Calculated properties

Calculations on Ni12Sn3Te2 (space group I4mm, #107) (wavelength: 633, thickness: 10) with r2SCAN meta-GGA yield a least plasma energy over polarisations of 1.16 eV, a ratio of the second-greatest to the greatest of the three principal plasma energies of 1, a reflectance at 633 nm of 66 %, a plasmonic quality −ε1/ε2 at 633 nm of 0.63, a lightness L* of 82 and a redness a* of -1.